{"compound": "AlN", "space_group": "P63mc", "system": "decohesion at a (10-10) layer of tellurium atoms substituting for nitrogen, WZ phase, Te coverage of the plane 1.62 nm⁻² = 1 per 4 primitive surface cells, cell charge q = 0, interlayer distance at the cut 1.79 Å, both surfaces Al–N terminated", "method": "r²SCAN", "max. atomic magnetic moment (rigid cleavage, fully separated) [Bohr magnetons]": 0.07}
{"compound": "TaN", "space_group": "P-6m2", "system": "decohesion at a (10-10) layer of sulfur atoms substituting for nitrogen, WC-type, 1/4 S per primitive surface cell (2.95 per nm²), neutral, cleavage plane between layers spaced 1.70 Å, one side N-terminated, the other Ta-terminated", "method": "r²SCAN", "remark": "r2SCAN probably overstates the clean faces' magnetism", "max. atomic magnetic moment (rigid opening displacement δ = 1.4 Å) [Bohr magnetons]": 0.68, "max. atomic magnetic moment (rigid opening displacement δ = 2.2 Å) [Bohr magnetons]": 0.41, "max. atomic magnetic moment (rigid cleavage, fully separated) [Bohr magnetons]": 0.14}
{"compound": "NbAs", "space_group": "I41md", "system": "freestanding 1.13-nm-thick (112)-oriented thin film, non-symmetric slab, 10 layers of atoms, niobium-terminated upper face decorated with ordered chlorine adatoms at an areal density of 3.2 nm⁻²", "method": "RPBE on rescaled r2SCAN geometries", "remark": "functionals differ widely on its moments; another spin state competes", "maximum atomic magnetic moment [Bohr magnetons]": 0.46, "lowest signed atom-resolved magnetic moment (positive along the largest moment) [Bohr magnetons]": -0.01, "net magnetic moment per 21-atom cell (sum of atomic moments) [Bohr magnetons]": 0.81}
{"compound": "Rh", "space_group": "Fm-3m", "system": "decohesion at a (111) layer of molybdenum atoms substituting for rhodium, molybdenum sheet concentration 4.0/nm², equivalent to 1 in every 4 primitive planar cells, neutral supercell, split at an interlayer distance of 2.19 Å", "method": "r²SCAN", "remark": "r2SCAN probably overstates the clean faces' magnetism", "max. atomic magnetic moment (rigid opening displacement δ = 1.4 Å) [Bohr magnetons]": 0.42, "max. atomic magnetic moment (rigid opening displacement δ = 2.2 Å) [Bohr magnetons]": 0.49, "max. atomic magnetic moment (rigid cleavage, fully separated) [Bohr magnetons]": 0.45}
{"compound": "Ta2N", "space_group": "P-3m1", "system": "freestanding 1.08-nm-diameter nanowire oriented along the [2-1-10] direction, 21-atom Ta14N7 repeat unit", "method": "r²SCAN", "remark": "magnetic here, unlike the bulk, perhaps spuriously", "maximum atomic magnetic moment [Bohr magnetons]": 0.48, "lowest signed atom-resolved magnetic moment (positive along the largest moment) [Bohr magnetons]": -0.32, "net magnetic moment per 21-atom cell (sum of atomic moments) [Bohr magnetons]": 0.60}
{"compound": "Re", "space_group": "P63/mmc", "system": "freestanding 0.48-nm-diameter nanowire oriented along the [10-10] direction, 6 atoms per period", "method": "RPBE on rescaled r2SCAN geometries", "remark": "functionals differ widely on its moments", "maximum atomic magnetic moment [Bohr magnetons]": 0.00}
{"compound": "Os2Al3", "space_group": "I4/mmm", "system": "freestanding 0.75-nm-diameter nanowire oriented along the [100] direction, 10-atom Al6Os4 repeat unit", "method": "RPBE on rescaled r2SCAN geometries", "remark": "functionals differ widely on its moments", "maximum atomic magnetic moment [Bohr magnetons]": 0.17, "lowest signed atom-resolved magnetic moment (positive along the largest moment) [Bohr magnetons]": -0.12, "net magnetic moment per 10-atom cell (sum of atomic moments) [Bohr magnetons]": 0.07}
{"compound": "VSi2", "space_group": "P6222", "system": "freestanding 0.82-nm-diameter nanowire oriented along the [0001] direction, 27-atom V9Si18 repeat unit", "method": "PBEsol on rescaled r2SCAN geometries", "remark": "another spin state competes", "maximum atomic magnetic moment [Bohr magnetons]": 1.00, "lowest signed atom-resolved magnetic moment (positive along the largest moment) [Bohr magnetons]": -0.67, "net magnetic moment per 27-atom cell (sum of atomic moments) [Bohr magnetons]": 1.09}
{"compound": "NbP", "space_group": "I41md", "system": "freestanding 1.21-nm-diameter nanowire oriented along the [100] direction, 24-atom Nb12P12 repeat unit", "method": "PBEsol on rescaled r2SCAN geometries", "remark": "functionals differ widely on its moments", "maximum atomic magnetic moment [Bohr magnetons]": 0.43, "lowest signed atom-resolved magnetic moment (positive along the largest moment) [Bohr magnetons]": -0.15, "net magnetic moment per 24-atom cell (sum of atomic moments) [Bohr magnetons]": 0.74}
{"compound": "ZrSi2", "space_group": "Cmcm", "system": "free-standing 0.93 nm diameter [001] nanowire, 15 atoms per repeat, as Zr5Si10", "method": "RPBE on rescaled r2SCAN geometries", "remark": "partly reconstructed from the ideal cut", "maximum atomic magnetic moment [Bohr magnetons]": 0.33, "lowest signed atom-resolved magnetic moment (positive along the largest moment) [Bohr magnetons]": -0.01, "net magnetic moment per 15-atom cell (sum of atomic moments) [Bohr magnetons]": 0.37}
{"compound": "Ru", "space_group": "P63/mmc", "system": "decohesion at a (0001) layer of cobalt atoms substituting for ruthenium, Co coverage of the plane 15.79 atoms nm⁻² or 1 per primitive 1×1 cell, no net cell charge, cleavage through a 2.13 Å interlayer gap", "method": "r²SCAN", "max. atomic magnetic moment (rigid opening displacement δ = 0.25 Å) [Bohr magnetons]": 1.98, "max. atomic magnetic moment (rigid opening displacement δ = 0.45 Å) [Bohr magnetons]": 2.03, "max. atomic magnetic moment (rigid opening displacement δ = 0.65 Å) [Bohr magnetons]": 2.06, "max. atomic magnetic moment (rigid opening displacement δ = 0.9 Å) [Bohr magnetons]": 2.07, "max. atomic magnetic moment (rigid opening displacement δ = 1.4 Å) [Bohr magnetons]": 2.07, "max. atomic magnetic moment (rigid opening displacement δ = 2.2 Å) [Bohr magnetons]": 2.06}